sapphire (Al₂O₃), Irᵢ, charge state +2, total spin 1/2, approximate point group Ci (-1) by PBEsol on HSE06 geometries -> integrated spin density summed over all Al sites 0.01 electrons, integrated spin density summed over all Ir sites 0.61 electrons, integrated spin density summed over all O sites 0.38 electrons